Calculations on a C atom (bonded to H, N and C; one of 2 alike) of intact adsorbed pyridine on bare Al(111) surface (surface concentration Γ = 0.91 nm⁻²) with r2SCAN ΔSCF on r2SCAN+rVV10 geometries (remark: its lab check passed, but had no case like this) yield a C 1s core-electron binding energy (CEBE) from EF on a scale anchored to one measured line of 285.38 eV.
With HISS, we obtain for Cl on O's site in amorphous In-Ga-Zn oxide (In:Ga:Zn = 3:2:1) (at an O site originally bonded to Ga at 1.89 Å, Zn at 1.94 Å, In at 2.18 Å, In at 2.49 Å) (remark: a learned potential made the glass; not checked against measurements; one site in one model) a V_O filling energy per ½Cl2 (charge 0 vacant, +1 occupied, εF at the CBM, negative if energy is released) of -2.04 eV and a V_O filling energy per ½Cl2 (charge +2 vacant, +1 occupied, εF at the CBM, negative if energy is released) of -2.74 eV.
With B2GP-PLYP-D3(BJ)//ωB97X-D3(BJ), we obtain for the reaction ScBr2(NH2)(g) + e⁻ → ScBr(NH2)⁻(g) + Br(g) (remark: not checked against measurements) a thermochemical threshold at 0 K of 3.69 eV.
With r2SCAN+rVV10, we obtain for SiH3(NMe2) adsorbed on α-cristobalite SiO2(101) with 4.9 single silanols per nm² (coverage 0.61 per nm², intact) (remark: this method missed its lab check) an E_ads (negative for stable adsorption) of -0.72 eV.
With DD-PBE0, we obtain for one added water molecule (whole or as two hydroxyls) in amorphous InGaZnO4 (cooled at 270 K/ps) (at a site beside a void where it rests at charge 0 as two hydroxyls, with O bonded to Zn at 2.12 Å, In at 2.20 Å, In at 2.26 Å, and O bonded to Zn at 1.92 Å, In at 2.10 Å, Fermi level at the conduction band minimum, against water vapour) (remark: a learned potential made the glass; not checked against measurements, and a related check on crystals missed; without dispersion; one site in one model) an E_f (q = 0) of -1.77 eV.
With r2SCAN-D4//PBE0-D3(BJ), we obtain for the gas-phase reaction As(OEt)3 → AsH(OEt)2 + MeCHO (remark: not checked against measurements) a ΔH‡ (298 K), one step of 183.9 kJ mol⁻¹.
With rev-vdW-DF2//r2SCAN+rVV10, we obtain for methoxo(methyl)bis(methylcyclopentadienyl)hafnium adsorbed on a full inhibitor layer of pyridine (bound by pyridine → pyridine*; 2.5 per nm²), less one molecule per cell, on bare Ru(0001) (1.57 nm² cell) (remark: not checked against measurements) an adsorption energy for molecular (undissociated) adsorption, negative if favorable of -1.17 eV.
With ωB97M-V/C-PCM//B3LYP-D4, we obtain for the aqueous cleavage of the Si-Si bond of SiH2-SiH2 in the ring SiH2(SiH2)3 (a cluster model of amorphous silicon) by F⁻ (3 further explicit waters, etchant at 1 mol/L, associative path) (remark: this method missed its lab check; no saddle was found, so a constrained structure stands in for it) a ΔG(TS3, Si–O formation) vs. separated reactants at 25 °C of 29.6 kJ mol⁻¹.